We ran DFT-PBEsol on Sr2CdAg4Ga3 (P-4m2) and found that its density of electronic states g(E) within roughly 0.2 eV on either side of the Fermi level is 0.510 states/eV per atom.